monoclinic Al10MgO16 (Cm, #8), temperature: 300 by DFT-r2SCAN -> LTC in the direction of easiest heat flow at 300 K from the phonon Boltzmann equation at the r2SCAN level 24.99 W/m·K, isotopically pure average lattice thermal conductivity at 300 K (r2SCAN, BTE) 22.98 W/m·K, Γ_4ph/Γ_total of heat-carrying phonons at 300 K (r2SCAN, BTE) 2.1 %, phonon mean free path at 50% cumulative lattice thermal conductivity at 300 K (BTE, r2SCAN) 122.3 nm, a-axis lattice thermal conductivity at 300 K (r2SCAN, phonon BTE) 23.82 W/m·K, κ_ph(300 K) parallel to b from the Peierls–Boltzmann equation at the r²SCAN level 24.98 W/m·K